Simulation summary

Compound, Space group, Case, Theory, Remark, Result
PtIn2, Fm-3m, "Na substituting for Pt, 1 in 8", r²SCAN+rVV10, -, average DOS within approximately ±0.4 eV of the Fermi level 0.378 states/eV per atom
(11-20) Cr2TaNbC4 surface, "R-3m, No. 166", 7.7-Å-thick slab, SevenNet-0 (machine-learned potential), -, surface energy σ 2.21 J m⁻²
La2Cu3Ga, Fmmm, -, vdW-DF2, -, average DOS within approximately ±0.4 eV of the Fermi level 0.858 states/eV per atom
(010) SrCaO4 surface, "C2/m, No. 12", 7.1-Å-thick slab, PBEsol, -, surface energy σ 0.65 J m⁻²
disodium hexafluorozirconate, "P-31m, No. 162", -, GAM, -, theoretical largest gap near E_F 6.996 eV; theoretical E_gap (HOMO-LUMO) 6.996 eV
double perovskite Ba2InSbO6, -, "Ge_In center, substitution level 1/4", GAM, doubtful: it includes the strain energy of another functional's geometry, substitutional energy 1.18 eV
SrBe2N2, "I4/mcm, No. 140", -, PET-OMat-S (machine-learned potential), -, formation energy -1.10 eV per atom
Pt2Sn3, "P6_3/mmc, No. 194", "Ru_Sn center (10-fold site), Ru doping level: 16.7%", LDA, -, average DOS within approximately ±0.4 eV of the Fermi level 0.644 states/eV per atom
Ta3Si5C8, "Pm, No. 6", "B_Si center (site 3 of 5), substitution level 1/10", r2SCAN, -, substitutional energy 1.30 eV
(010) Sn6S2SeTe3 surface, "C2/m, No. 12", 19.3-Å-thick slab, LDA, -, WF 4.42 eV
LaCoNiAs2, -, "(100) film, about 8 Å thick, with Nd for the outermost La", PBEsol+DMFT, -, largest long-lived d-shell local moment in the paramagnetic state 0.467 Bohr magnetons; largest instantaneous d-shell moment m_inst 1.445 Bohr magnetons; quasiparticle mass renormalization 1.395
YRu2Ga2B, "P4/mmm, No. 123", "Au_Ru center, substitution level 1/8", PBEsol, -, substitutional energy 1.63 eV
(11-20) Ga2Al3P5 surface, "R3m, No. 160", 3.9-Å-thick slab, r2SCAN, -, conduction band minimum below the vacuum level 3.66 eV
SrMgGe, "Pnma, No. 62", "P_Ge center, substitution level 1/8", PBEsol, doubtful, total spin magnetic moment of the cell 0.316 Bohr magnetons; maximum spin magnetic moment on a single atom 0.014 Bohr magnetons
ScNiZn4, "Pmma, No. 51", "Hf_Sc center, substitution level 1/4", HSE06, -, average DOS within approximately ±0.4 eV of the Fermi level 0.375 states/eV per atom
(001) rock salt lead polonide surface, -, 13.1-Å-thick slab, HSE12s, -, ionization potential (IP) 4.72 eV
GaAl3PAs3, "Amm2, No. 38", "Sn_As center (next to 4 Al), substitution level 1/18", HSE06, -, theoretical largest gap near E_F 1.385 eV; theoretical E_gap (HOMO-LUMO) 0.000 eV
Al4Ti3C6, "R-3m, No. 166", "O_C center (next to 3 Al and 3 Ti), O doping level: 4.17%", HSE06, -, average DOS within approximately ±0.4 eV of the Fermi level 0.113 states/eV per atom
AgPSe, "Pnma, No. 62", -, r2SCAN, -, mean atomic volume 22.7 A^3/atom
Al3PAsSb, "C222, No. 21", "P_As^0 center, supercell size: 72 atoms", r²SCAN+rVV10, -, theoretical largest gap near E_F 1.234 eV; theoretical E_gap (HOMO-LUMO) 1.234 eV
InGaSTe, "Pm, No. 6", "V_In^0 center (next to 1 In and 3 Te), supercell size: 32 atoms", HSE06, -, theoretical largest gap near E_F 0.448 eV; theoretical E_gap (HOMO-LUMO) 0.000 eV; maximum spin magnetic moment on a single atom 0.210 Bohr magnetons
CoPtNi3, R3m, "(11-20) surface, 6.4 Å film", PBEsol, -, average DOS within approximately ±0.2 eV of the Fermi level 1.441 states/eV per atom; spin polarisation of the electronic states near the Fermi level -69.08 %; maximum spin magnetic moment on a single atom 1.952 Bohr magnetons
Ta5As2P3, "P-6m2, No. 187", "V_P^0 center (site 2 of 2), relative to the pure elements, supercell of 30 atoms", PBEsol, -, defect formation enthalpy ΔH_f 4.76 eV
Sc2SnN, "P6_3/mmc, No. 194", -, MS0, doubtful: it includes the strain energy of another functional's geometry, formation energy -1.36 eV per atom